According to r2SCAN, Sr2Cu4AlGe3 [P-4m2] has a 3d-projected electron count per Cu site in the occupied bands of 9.7, a mean energy of the filled copper 3d states measured from the Fermi level of -3.33 eV, a 3p-projected electron count per Al site in the occupied bands of 2.4, a mean energy of the filled aluminum 3p states measured from the Fermi level of -2.95 eV, a 4s-projected electron count per Ge site in the occupied bands of 1.6 and a mean energy of the filled germanium 4s states measured from the Fermi level of -8.55 eV.
At the r2SCAN level, Zr4Co3Ir [No. 47] (remark: metallic, and in good metals electrons carry most of the heat) shows a K/G of 2.35, a P-wave velocity VP of 5.13 km/s, a vt of 2.68 km/s, an average speed of sound of 2.99 km/s, a Debye characteristic temperature of 347 K and a minimum phonon thermal conductivity of 0.88 W/mK.
At the r2SCAN level, La2ZnSn [Fm-3m] shows a shear modulus μ of 22.9 GPa, an elastic modulus (E) of 60.1 GPa, a Poisson's ratio (μ) of 0.31, a D_calc of 6.63 g/cm³, a bulk modulus −V(∂P/∂V) of 54.0 GPa and a Ranganathan–Ostoja-Starzewski anisotropy index of 1.4.
At the r²SCAN+U level, MnV2O6 [C2/m] shows a me* of 4.80 m0.
At the r2SCAN level, Cs2BaNpO5 [Immm] shows a me* of 3.90 m0.
At the r²SCAN+rVV10 level, Nb2PtSe6 [No. 12] shows a 5d-projected electron count per Pt site in the occupied bands of 8.4, a mean energy of the filled platinum 5d states measured from the Fermi level of -3.95 eV, a 4d-projected electron count per Nb site in the occupied bands of 4.0, a mean energy of the filled niobium 4d states measured from the Fermi level of -2.88 eV, a 4p-projected electron count per Se site in the occupied bands of 4.3 and a mean energy of the filled selenium 4p states measured from the Fermi level of -3.14 eV.
At the r²SCAN+rVV10 level, Ba3Mg2Bi4 [No. 12] shows a theoretical energy gap including spin-orbit interaction of 0.00 eV.
According to r²SCAN+U, Ba2MnCmO6 [No. 225] has a total moment μ_tot of 9 μB per formula unit, a Js of 0.74 T and a P(EF) of 100 %.
According to r2SCAN, Fe2Co3Si [No. 65] has a first-neighbor distance r(Co–Si) of 2.43 Å and a first-neighbor distance r(Fe–Co) of 2.44 Å.
According to r2SCAN, Ti4FeSi [No. 124] has a mean Bader charge on titanium atoms of 0.84 e, a mean Bader charge on iron atoms of -1.65 e and a mean Bader charge on silicon atoms of -1.70 e.
At the r²SCAN+rVV10 level, Cs2ThSe3 [No. 12] shows a 5p-projected electron count per Cs site in the occupied bands of 6.0, a barycentre of the filled part of the Cs 5p band referenced to the valence band edge Ev of -7.84 eV, a 6d-projected electron count per Th site in the occupied bands of 2.2, a 5f-projected electron count per Th site in the occupied bands of 0.6, a barycentre of the filled part of the Th 5f band referenced to the valence band edge Ev of -0.67 eV and a 4p-projected electron count per Se site in the occupied bands of 4.8.
At the r2SCAN level, Li7FeN4 [No. 11] shows a 3d-projected electron count per Fe site in the occupied bands of 6.0, a mean energy of the filled iron 3d states measured from the Fermi level of -4.64 eV, a 2p-projected electron count per N site in the occupied bands of 4.6 and a mean energy of the filled nitrogen 2p states measured from the Fermi level of -3.28 eV.